{"compound": "baddeleyite-type HfO₂", "system": "interstitial hydrogen atom (Hᵢ), most favourable atomic arrangement for each defect charge", "method": "HSE06", "remark": "not checked against measurements", "minimum eigenvalue of the elastic dipole tensor P(q = +1), electron chemical potential at the VBM (positive for a defect that expands the host) [eV]": -1.6, "second-largest principal value of the elastic dipole tensor P_ij at q = +1 with the Fermi level at the valence band edge (positive sign for expansion) [eV]": 1.4, "elastic dipole tensor, max. principal value (q = +1, E_F at VBM, > 0 for expansion) [eV]": 5.5}
{"compound": "gas-phase dissociative ionization e⁻ + GeF4(PMe3) → GeF3(PMe3) + F⁺ + 2 e⁻", "method": "B2GP-PLYP-D3(BJ)//ωB97X-D3(BJ)", "remark": "not checked against measurements", "thermochemical threshold at 0 K [eV]": 22.60}
{"compound": "hydroxylated α-cristobalite SiO₂(101) (single silanols, 4.9 OH/nm²)", "system": "band of the O-H stretch of OH bonded to Hf and Si (one mode per cell) at the reacting site after the step O-HfCl3* + H2O → O-HfCl2(OH)* + HCl (earlier: HfCl4 binds at O-H and loses Cl as HCl), cell area 1.6 nm²", "method": "rev-vdW-DF2", "remark": "such values missed their lab check in r2SCAN+rVV10; the product may have lower forms", "harmonic normal-mode frequency [1/cm]": 3584}
{"compound": "the gas-phase dissociation MoCpCl2 → MoCpCl + Cl", "method": "PBE0-D3(BJ)//ωB97X-D3(BJ)", "remark": "not checked against measurements", "bond dissociation energy (BDE) at 0 K [eV]": 3.91}
{"compound": "ZrO₂ (monoclinic, P21/c)", "system": "film constrained in plane to the (111) net of the polar phase, biaxially strained by +2%, in its own energetically favored orientation", "method": "LDA", "remark": "not checked against measurements", "energy relative to the polar o-phase (Pca2_1) film [meV per formula unit]": -15.9}
{"compound": "wurtzite InN, 180° domain wall, (314̄0) wall plane", "system": "IDB* inversion domain boundary, kinks every 3½ unit cells, wall step by motion of these kinks, biaxial strain of -4% normal to the c axis", "method": "PBEsol", "remark": "not checked against measurements; one structure has almost no gap", "E_DW [mJ/m²]": 281.3, "activation energy per unit area for moving the entire domain wall one step [mJ/m²]": 154.3}
{"compound": "zinc-blende InP", "system": "native phosphorus interstitial (Pᵢ), charge 0, spin 1/2, about Cs symmetry, nucleus: In with 4 P at 2.45 to 2.60 Å, 2.45 Å from the atom with the most spin", "method": "HSE06", "remark": "the isotropic part lacks core polarization", "Fermi contact hyperfine parameter a of ¹¹⁵In [MHz]": -90.7, "¹¹⁵In anisotropic HF coupling A_aniso (A∥ = A_iso + 2A_aniso) [MHz]": -4.66}
{"compound": "4H-SiC", "space_group": "P63mc", "system": "interstitial Fe, 4H polytype, charge +1, spin 3/2, about C3v symmetry, nucleus: Si with 4 C at 1.81 to 2.01 Å and 1 Fe at 2.15 Å, 2.15 Å from the atom with the most spin, mean of 3 alike", "method": "HSE06", "remark": "the isotropic part lacks core polarization", "A_iso(²⁹Si) [MHz]": 7.68, "²⁹Si dipolar hyperfine coupling T (A∥ = a_iso + 2T) [MHz]": -0.57}
{"compound": "the gas-phase ion-pair formation e⁻ + Mo(C6H6)(CO)3 → Mo(C6H6)(CO)2⁻ + CO⁺ + e⁻", "method": "PBE0-D3(BJ)//ωB97X-D3(BJ)", "remark": "not checked against measurements", "thermochemical threshold at 0 K [eV]": 15.10}
{"compound": "the reaction CHNH2* → CNH2* + H* on Ni/Si-terminated NiSi(010) (axes b < a < c)", "method": "rev-vdW-DF2", "remark": "this method missed its lab check", "activation barrier relative to the adsorbed reactant [eV]": 1.19}
{"compound": "reaction Ti(cyclo[CCHCHCHCH])(CH3)2(Cp)* → Ti(CH3)2(Cp)* + cyclo[CCHCHCHCH]* on Al-terminated Al3Ti(110)", "method": "rev-vdW-DF2", "remark": "this method missed its lab check; the barrier may be too low, as DFT didn't follow the whole path", "activation barrier relative to the adsorbed reactant [eV]": 0.98}
{"compound": "the gas-phase dissociative ionization e⁻ + Zn(GeH3)Cl → Zn(GeH3)⁺ + Cl + 2 e⁻", "method": "PBE0-D3(BJ)//ωB97X-D3(BJ)", "remark": "not checked against measurements", "thermochemical threshold at 0 K [eV]": 11.34}
{"compound": "amorphous In-Ga-O with In:Ga = 3:1", "system": "O atom (bonded to 3 In and 1 Ga at 1.88 to 2.31 Å), pristine, quenched model 4", "method": "HSE06 on r2SCAN geometries", "remark": "such values missed their lab check; a learned potential made the glass", "electric quadrupole coupling constant C_Q of the O-17 nucleus [MHz]": 2.68}
{"compound": "MeOH adsorbed on bare In0.5Ga0.5As(110)", "system": "coverage 0.69 per nm², intact", "method": "HSE06-D3//r2SCAN+rVV10", "remark": "the same calculation in r2SCAN+rVV10 missed its lab check; the alloy is an ordered stand-in", "adsorption energy, defined as E(adsorbate/surface) − E(surface) − E(free adsorbate) [eV]": -1.00}
{"compound": "bare Al(100) following chlorine adsorption, 3.1 × 10¹⁴ cm⁻² Cl added", "system": "1.27 nm² surface cell", "method": "r2SCAN+rVV10", "remark": "a rebuilt layer, which a real surface needn't reach; from a provisional projection", "⟨ICOHP⟩ of Cl–Al bonds, added Cl bound to 2 Al [eV]": -4.36, "mean ICOBI per Cl–Al bond, added Cl with 2 Al neighbours": 0.54}
{"compound": "dissociation of gaseous Lu(OH)₂ into Lu(OH) and OH", "method": "r2SCAN-D4//ωB97X-D3(BJ)", "remark": "not checked against measurements", "bond dissociation energy (BDE) at 0 K [eV]": 4.80}